Calculated properties

Q: What does r²SCAN give for MoFeNiIr (space group I-4m2)?
A: The saturation magnetization is 0.60 T and the DOS spin polarization at EF is -3 %.

Q: What does r²SCAN+U give for Cs₂RbPuBr₆ (space group P2₁/c)?
A: The saturation magnetization is 0.13 T.

Q: What does r²SCAN+U give for Na₂UBr₆ (space group P3̄m1)?
A: The saturation magnetization is 0.078 T.

Q: What does r²SCAN give for YZrFe4 (space group F-43m)?
A: The saturation magnetization is 0.86 T and the DOS spin polarization at EF is -16 %.

Q: What does r²SCAN give for RbKOsF₆ (space group P312)?
A: The saturation magnetization is 0.13 T.

Q: What does r²SCAN+rVV10 give for C₁₂H₁₄CoF₂N₂O₈ (space group C2/m)?
A: The saturation magnetization is 0.098 T.

Task: estimate the r²SCAN+rVV10 result for Ag₂NpBr₅ (space group P1).
Answer: saturation magnetization 0.20 T

Task: estimate the r²SCAN+U result for HgMnTeO6 (space group P312).
Answer: saturation magnetization 0.31 T

Q: What does r²SCAN+rVV10 give for Na₃PuBr₆ (space group R3)?
A: The saturation magnetization is 0.19 T.

Task: estimate the r²SCAN result for Cu₃Mn₄S₈ (space group Cm).
Answer: saturation magnetization 0.66 T and DOS spin polarization at EF 99 %

Q: What does r²SCAN+U give for K₂Cu(CO₃)₂ (space group Fdd2)?
A: The saturation magnetization is 0.076 T.

Task: estimate the r²SCAN result for LaZr₂Fe₉ (space group R3̄m).
Answer: saturation magnetization 1.18 T and DOS spin polarization at EF -43 %

Q: What does r²SCAN+rVV10 give for Tl₂Cu₂USe₄ (space group C2/m)?
A: The saturation magnetization is 0.11 T.

Q: What does r²SCAN give for SrZrCu₄Al₂ (space group P6̄m2)?
A: The saturation magnetization is 0.040 T and the DOS spin polarization at EF is 3 %.

Task: estimate the r²SCAN result for Ti2Fe2RuIrAl2 (space group P-4m2).
Answer: saturation magnetization 0.074 T and DOS spin polarization at EF -21 %

Task: estimate the r²SCAN result for Y3ScSn2 (space group Ibam).
Answer: saturation magnetization 0.010 T and DOS spin polarization at EF 10 %

In the lab, CrO2 (P42/mnm) shows a saturation magnetisation of 0.647 T (rutile, 293 K).
Task: estimate the r²SCAN+U result for rutile-type CrO₂.
Answer: saturation magnetization 0.82 T and DOS spin polarization at EF 100 %

Task: estimate the r²SCAN+U result for LaYCr₂O₈ (space group I4̄m2).
Answer: saturation magnetization 0.14 T

Q: What does r²SCAN give for Ba₂YIrO₆ (space group Fm3̄m)?
A: The saturation magnetization is 0.16 T and the DOS spin polarization at EF is -100 %.

Q: What does r²SCAN give for CoRh₄ (space group R3̄m)?
A: The saturation magnetization is 0.43 T and the DOS spin polarization at EF is -17 %.

Task: estimate the r²SCAN result for NaCoNp₂O₈ (space group Cmmm).
Answer: saturation magnetization 0.46 T

Task: estimate the r²SCAN+U result for LaCrTiO₆ (space group P3̄1c).
Answer: saturation magnetization 0.10 T

Q: What does r²SCAN+rVV10 give for Tl₃Cr₂PuTe₆ (space group C2/m)?
A: The saturation magnetization is 0.35 T and the DOS spin polarization at EF is 82 %.

Q: What does r²SCAN+U give for Rb₂KPuF₆ (space group C2/m)?
A: The saturation magnetization is 0.28 T.